* rhombohedral Ir (R3̄m, no. 166): DFT-r2SCAN absorptive part of the interband relative permittivity at 0.5 eV 122, absorptive part of the interband relative permittivity at 0.75 eV 80, absorptive part of the interband relative permittivity at 1 eV 62, absorptive part of the interband relative permittivity at 1.25 eV 52, absorptive part of the interband relative permittivity at 1.5 eV 42, absorptive part of the interband relative permittivity at 2 eV 35
* tetragonal Ge4 Pd3 Si1 Sr2 (P4̄m2, no. 115): DFT-r2SCAN absorptive part of the interband relative permittivity at 0.5 eV 70, absorptive part of the interband relative permittivity at 0.75 eV 56, absorptive part of the interband relative permittivity at 1 eV 34, absorptive part of the interband relative permittivity at 1.25 eV 27, absorptive part of the interband relative permittivity at 1.5 eV 20, absorptive part of the interband relative permittivity at 2 eV 13
* Sc3Au4In (P4/mmm): DFT-r2SCAN absorptive part of the interband relative permittivity at 0.5 eV 94, absorptive part of the interband relative permittivity at 0.75 eV 46, absorptive part of the interband relative permittivity at 1 eV 23, absorptive part of the interband relative permittivity at 1.25 eV 16, absorptive part of the interband relative permittivity at 1.5 eV 13, absorptive part of the interband relative permittivity at 2 eV 10
* monoclinic Cu1 La1 Ni3 Zn1 (P2/m, no. 10): DFT-r2SCAN absorptive part of the interband relative permittivity at 3 eV 11, absorptive part of the interband relative permittivity at 5 eV 6.4
* TaSnSb (Fddd): DFT-r2SCAN absorptive part of the interband relative permittivity at 3 eV 23, absorptive part of the interband relative permittivity at 5 eV 15
* tetragonal Ni2 P2 Sm1 (I4/mmm, no. 139): DFT-r2SCAN absorptive part of the interband relative permittivity at 0.5 eV 18, absorptive part of the interband relative permittivity at 0.75 eV 26, absorptive part of the interband relative permittivity at 1 eV 34, absorptive part of the interband relative permittivity at 1.25 eV 25, absorptive part of the interband relative permittivity at 1.5 eV 19, absorptive part of the interband relative permittivity at 2 eV 14
* tetragonal As2 Mg1 Pd5 Y1 (P4/mmm, no. 123): DFT-r2SCAN absorptive part of the interband relative permittivity at 0.5 eV 36, absorptive part of the interband relative permittivity at 0.75 eV 31, absorptive part of the interband relative permittivity at 1 eV 44, absorptive part of the interband relative permittivity at 1.25 eV 45, absorptive part of the interband relative permittivity at 1.5 eV 36, absorptive part of the interband relative permittivity at 2 eV 17
* hexagonal Ni1 Sb2 Y2 (P6₃/mmc, no. 194): DFT-r2SCAN absorptive part of the interband relative permittivity at 0.5 eV 3.7, absorptive part of the interband relative permittivity at 0.75 eV 15, absorptive part of the interband relative permittivity at 1 eV 20, absorptive part of the interband relative permittivity at 1.25 eV 29, absorptive part of the interband relative permittivity at 1.5 eV 12, absorptive part of the interband relative permittivity at 2 eV 16
* monoclinic Ba1 Pd3 Te2 (C2/m, no. 12): DFT-r2SCAN absorptive part of the interband relative permittivity at 3 eV 8.7, absorptive part of the interband relative permittivity at 5 eV 6.4
* cubic Ag1 Pd1 Sc1 Zn1 (F4̄3m, no. 216): DFT-r2SCAN absorptive part of the interband relative permittivity at 0.5 eV 92, absorptive part of the interband relative permittivity at 0.75 eV 49, absorptive part of the interband relative permittivity at 1 eV 26, absorptive part of the interband relative permittivity at 1.25 eV 10, absorptive part of the interband relative permittivity at 1.5 eV 5.6, absorptive part of the interband relative permittivity at 2 eV 2.8
* Bi2SbSe3 (P-3m1): r2SCAN+rVV10 absorptive part of the interband relative permittivity at 3 eV 33, absorptive part of the interband relative permittivity at 5 eV 4.4
* Sr2IrN (P4/mmm): r2SCAN+rVV10 absorptive part of the interband relative permittivity at 0.5 eV 15, absorptive part of the interband relative permittivity at 0.75 eV 14, absorptive part of the interband relative permittivity at 1 eV 11, absorptive part of the interband relative permittivity at 1.25 eV 11, absorptive part of the interband relative permittivity at 1.5 eV 5.8, absorptive part of the interband relative permittivity at 2 eV 8.0
* Sc2SnC (R-3m): DFT-r2SCAN absorptive part of the interband relative permittivity at 0.5 eV 0.17, absorptive part of the interband relative permittivity at 0.75 eV 3.3, absorptive part of the interband relative permittivity at 1 eV 8.9, absorptive part of the interband relative permittivity at 1.25 eV 22, absorptive part of the interband relative permittivity at 1.5 eV 20, absorptive part of the interband relative permittivity at 2 eV 16
* LaYRu2Ga2 (P-3m1): DFT-r2SCAN absorptive part of the interband relative permittivity at 3 eV 13, absorptive part of the interband relative permittivity at 5 eV 4.4
* tetragonal Pt3 Ru1 Sc2 Si4 (P4̄m2, no. 115): DFT-r2SCAN absorptive part of the interband relative permittivity at 0.5 eV 38, absorptive part of the interband relative permittivity at 0.75 eV 38, absorptive part of the interband relative permittivity at 1 eV 25, absorptive part of the interband relative permittivity at 1.25 eV 17, absorptive part of the interband relative permittivity at 1.5 eV 21, absorptive part of the interband relative permittivity at 2 eV 19
* tetragonal In5 La1 Pt1 (P4/mmm, no. 123): DFT-r2SCAN absorptive part of the interband relative permittivity at 0.5 eV 49, absorptive part of the interband relative permittivity at 0.75 eV 32, absorptive part of the interband relative permittivity at 1 eV 28, absorptive part of the interband relative permittivity at 1.25 eV 27, absorptive part of the interband relative permittivity at 1.5 eV 26, absorptive part of the interband relative permittivity at 2 eV 25
* CaLaMg2Au4 (P4/mmm): DFT-r2SCAN absorptive part of the interband relative permittivity at 0.5 eV 76, absorptive part of the interband relative permittivity at 0.75 eV 46, absorptive part of the interband relative permittivity at 1 eV 32, absorptive part of the interband relative permittivity at 1.25 eV 14, absorptive part of the interband relative permittivity at 1.5 eV 9.0, absorptive part of the interband relative permittivity at 2 eV 6.4
* rhombohedral Ca3 Sc3 Te8 Y1 (R3̄m, no. 166): r2SCAN+rVV10 absorptive part of the interband relative permittivity at 0.5 eV 4.1, absorptive part of the interband relative permittivity at 0.75 eV 0.64, absorptive part of the interband relative permittivity at 1 eV 0.33, absorptive part of the interband relative permittivity at 1.25 eV 0.39, absorptive part of the interband relative permittivity at 1.5 eV 1.2, absorptive part of the interband relative permittivity at 2 eV 2.4
* tetragonal Ga1 Mg4 Rh5 (P4/mmm, no. 123): DFT-r2SCAN absorptive part of the interband relative permittivity at 3 eV 9.2, absorptive part of the interband relative permittivity at 5 eV 6.0
* monoclinic P3 S4 Sc8 (C2/m, no. 12): DFT-r2SCAN absorptive part of the interband relative permittivity at 0.5 eV 49, absorptive part of the interband relative permittivity at 0.75 eV 37, absorptive part of the interband relative permittivity at 1 eV 23, absorptive part of the interband relative permittivity at 1.25 eV 17, absorptive part of the interband relative permittivity at 1.5 eV 10, absorptive part of the interband relative permittivity at 2 eV 6.1
* monoclinic In1 Si1 Y2 (P2₁/m, no. 11): DFT-r2SCAN absorptive part of the interband relative permittivity at 0.5 eV 26, absorptive part of the interband relative permittivity at 0.75 eV 25, absorptive part of the interband relative permittivity at 1 eV 15, absorptive part of the interband relative permittivity at 1.25 eV 13, absorptive part of the interband relative permittivity at 1.5 eV 13, absorptive part of the interband relative permittivity at 2 eV 12
* tetragonal Ni2 Pu1 Si2 (I4/mmm, no. 139): DFT-r2SCAN absorptive part of the interband relative permittivity at 3 eV 11, absorptive part of the interband relative permittivity at 5 eV 8.7
* La3NiAl2O9 (P-3m1): r2SCAN+U absorptive part of the interband relative permittivity at 0.5 eV 9.2, absorptive part of the interband relative permittivity at 0.75 eV 0.46, absorptive part of the interband relative permittivity at 1 eV 0.69, absorptive part of the interband relative permittivity at 1.25 eV 4.1, absorptive part of the interband relative permittivity at 1.5 eV 3.6, absorptive part of the interband relative permittivity at 2 eV 1.2
* orthorhombic Ag5 Ba2 Pd5 (Pmmm, no. 47): DFT-r2SCAN absorptive part of the interband relative permittivity at 0.5 eV 9.0, absorptive part of the interband relative permittivity at 0.75 eV 14, absorptive part of the interband relative permittivity at 1 eV 14, absorptive part of the interband relative permittivity at 1.25 eV 17, absorptive part of the interband relative permittivity at 1.5 eV 22, absorptive part of the interband relative permittivity at 2 eV 22
* hexagonal Pd1 Sb2 Zr6 (P6̄2m, no. 189): DFT-r2SCAN absorptive part of the interband relative permittivity at 3 eV 12, absorptive part of the interband relative permittivity at 5 eV 9.6
* CaCo2N2 (I4/mcm): DFT-r2SCAN absorptive part of the interband relative permittivity at 0.5 eV 4.9, absorptive part of the interband relative permittivity at 0.75 eV 13, absorptive part of the interband relative permittivity at 1 eV 22, absorptive part of the interband relative permittivity at 1.25 eV 30, absorptive part of the interband relative permittivity at 1.5 eV 22, absorptive part of the interband relative permittivity at 2 eV 16
* Ti2V2In (I4/mmm): DFT-r2SCAN absorptive part of the interband relative permittivity at 0.5 eV 26, absorptive part of the interband relative permittivity at 0.75 eV 29, absorptive part of the interband relative permittivity at 1 eV 34, absorptive part of the interband relative permittivity at 1.25 eV 33, absorptive part of the interband relative permittivity at 1.5 eV 31, absorptive part of the interband relative permittivity at 2 eV 24
* orthorhombic Ba2 Cu1 Rh1 (Amm2, no. 38): DFT-r2SCAN absorptive part of the interband relative permittivity at 0.5 eV 55, absorptive part of the interband relative permittivity at 0.75 eV 34, absorptive part of the interband relative permittivity at 1 eV 20, absorptive part of the interband relative permittivity at 1.25 eV 16, absorptive part of the interband relative permittivity at 1.5 eV 14, absorptive part of the interband relative permittivity at 2 eV 13
* orthorhombic Al1 Hf1 Zn2 Zr1 (Amm2, no. 38): DFT-r2SCAN absorptive part of the interband relative permittivity at 0.5 eV 51, absorptive part of the interband relative permittivity at 0.75 eV 49, absorptive part of the interband relative permittivity at 1 eV 42, absorptive part of the interband relative permittivity at 1.25 eV 28, absorptive part of the interband relative permittivity at 1.5 eV 23, absorptive part of the interband relative permittivity at 2 eV 18
* cubic H1 Mg1 Pd3 (Pm3̄m, no. 221): DFT-r2SCAN absorptive part of the interband relative permittivity at 0.5 eV 8.9, absorptive part of the interband relative permittivity at 0.75 eV 12, absorptive part of the interband relative permittivity at 1 eV 9.8, absorptive part of the interband relative permittivity at 1.25 eV 20, absorptive part of the interband relative permittivity at 1.5 eV 19, absorptive part of the interband relative permittivity at 2 eV 21
* orthorhombic In3 Ir2 Ti1 Zr2 (Amm2, no. 38): DFT-r2SCAN absorptive part of the interband relative permittivity at 0.5 eV 37, absorptive part of the interband relative permittivity at 0.75 eV 63, absorptive part of the interband relative permittivity at 1 eV 52, absorptive part of the interband relative permittivity at 1.25 eV 42, absorptive part of the interband relative permittivity at 1.5 eV 37, absorptive part of the interband relative permittivity at 2 eV 29
* LaAuSi3 (I4mm): DFT-r2SCAN absorptive part of the interband relative permittivity at 0.5 eV 35, absorptive part of the interband relative permittivity at 0.75 eV 36, absorptive part of the interband relative permittivity at 1 eV 36, absorptive part of the interband relative permittivity at 1.25 eV 35, absorptive part of the interband relative permittivity at 1.5 eV 32, absorptive part of the interband relative permittivity at 2 eV 27